Simulation summary

compound  symmetry  functional  remark  highest-frequency Γ mode without LO–TO splitting [cm^-1]
LiPdAl$_{2}$  Fm$\bar{3}$m, cubic  WC  without LO-TO splitting  449